DFT results

* Nb$_6$TiZr$_2$ (Fmmm, No. 69): DFT (r2SCAN) mean distance from Zr to its 14 nearest neighbours 3.142 Å
* HfZrAu4Cu2Zn4 (C2/m): DFT (r2SCAN) mean distance from Zr to its 14 nearest neighbours 3.013 Å, mean distance from Hf to its 14 nearest neighbours 2.980 Å